{"formula": "SrSbO2Cl", "sg": "#11", "xc": "HISS", "calculated smallest direct gap [eV]": 5.171}
{"formula": "ζ-Cu10Sn3", "sg": "#176", "case": "Bi substituting for Sn (Bi_Sn), on 1 of 6 sublattice sites", "xc": "PBEsol", "density of states within about 0.4 eV of the Fermi level [states/eV per atom]": 0.253}
{"formula": "Mg6InGa5", "sg": "C2/m", "xc": "LDA", "density of states within about 0.4 eV of the Fermi level [states/eV per atom]": 0.341}
{"formula": "SrMgZnGe2", "sg": "#119", "case": "(100) facet, t_film = 10.9 Å", "xc": "AM05", "calculated band gap [eV]": 0.00}
{"formula": "CdZrF6 (cadmium hexafluorozirconate)", "sg": "#225", "case": "neutral antisite Cd on the Zr sublattice (Cd_Zr), vs. pure elements, 32 atoms/cell", "xc": "SevenNet-0 (machine-learned potential)", "formation energy [eV]": 12.99}
{"formula": "MgTi2C", "sg": "R3m", "case": "(11-20) surface, 4.6 Å film", "xc": "PBEsol+DMFT", "largest lasting moment of a d shell in the paramagnet [μB]": 0.251, "largest instantaneous moment of a d shell [μB]": 1.632, "mass enhancement of the quasiparticles": 1.177}
{"formula": "Cs3Bi3S3Te2Se", "sg": "#8", "xc": "TASK", "remark": "doubtful", "hole mass (harmonic mean over directions) [m_e]": 1.671}
{"formula": "Pd3AgCu3AuIn4", "sg": "#156", "xc": "SevenNet-0 (machine-learned potential)", "highest zone-centre vibration of the computed cell [cm⁻¹]": 167.7}
{"formula": "VNiGe", "sg": "P21/m", "xc": "MACE-MPA-0 (machine-learned potential)", "formation energy [eV/atom]": -0.29}
{"formula": "La5NiTe2", "sg": "#55", "case": "(010) facet, t_film = 12.5 Å", "xc": "LDA", "calculated band gap [eV]": 0.00}
{"formula": "Mg3ZnMo4O16", "sg": "#5", "xc": "HSE06", "energy of mixing from ZnMoO4 and MgMoO4 in the P2/c structure [meV/atom]": -0.162}
{"formula": "Au2CuSn3", "sg": "C2/m", "case": "(100) surface, 13.0 Å film", "xc": "r2SCAN", "work function [eV]": 4.60}
{"formula": "RhPCl2", "sg": "#156", "case": "atomically thin sheet, 2-layer", "xc": "r2SCAN+D3(BJ)", "remark": "doubtful", "ionization energy [eV]": 7.40}
{"formula": "NdRu2P2", "sg": "#139", "xc": "PBEsol", "remark": "not the ground state", "lattice constant a [Å]": 4.009, "lattice constant c [Å]": 9.998, "density [g/cm³]": 8.439, "mean distance to the nearest neighbour [Å]": 2.485, "shortest distance between two atoms [Å]": 2.324}
{"formula": "Ta2WMo2S10", "sg": "#8", "case": "atomically thin sheet, 2-layer", "xc": "rev-vdW-DF2", "work function [eV]": 6.04}
{"formula": "HfAt4", "sg": "P-1", "case": "neutral At vacancy (1-fold site), 30-atom cell, Hf-rich", "xc": "rVV10", "formation energy [eV]": 1.20}
{"formula": "Ti5Te", "sg": "Cmmm", "case": "(100) surface, 4.0 Å film", "xc": "MVS", "work function [eV]": 3.81}
{"formula": "La2H2Cl3I", "sg": "#156", "case": "neutral F interstitial defect (F_i), cell size N_atoms = 32", "xc": "r2SCAN+D3(BJ)", "remark": "doubtful", "net spin moment of the cell [μB]": 1, "largest spin moment on one atom [μB]": 0.272}
{"formula": "KTi2F7", "sg": "#65", "case": "neutral F vacancy defect (Vac_F) (site 1 of 3), cell size N_atoms = 30", "xc": "PBEsol", "density of states within about 0.4 eV of the Fermi level [states/eV per atom]": 0.403, "spin polarisation near the Fermi level [%]": 98.86, "net spin moment of the cell [μB]": 7, "largest spin moment on one atom [μB]": 0.886}
{"formula": "1T-titanium diselenide", "sg": "#164", "case": "Mg substituting for Ti (Mg_Ti), on 1 of 9 sublattice sites", "xc": "vdW-DF3-opt1", "substitution energy [eV]": 1.94}
{"formula": "Co2Al2Si", "sg": "#164", "case": "Cd substituting for Al (Cd_Al), on 1 of 12 sublattice sites", "xc": "mBEEF", "density of states within about 0.4 eV of the Fermi level [states/eV per atom]": 0.590}
{"formula": "ordered ZnS0.6Se0.4", "sg": "#44", "case": "(100) facet, t_film = 7.7 Å", "xc": "Stillinger-Weber (force field)", "surface energy [J/m2]": 1.07}
{"formula": "C14 CeOs2", "xc": "r2SCAN", "density of states within about 0.4 eV of the Fermi level [states/eV per atom]": 1.526}
{"formula": "AgBC4N4 (silver tetracyanoborate)", "sg": "#215", "case": "Lu substituting for Ag (Lu_Ag), on 1 of 4 sublattice sites", "xc": "r2SCAN", "remark": "doubtful: differences from other cells or methods may come from unequal k-meshes, smearings or other settings", "largest spin moment on one atom [μB]": 0.164}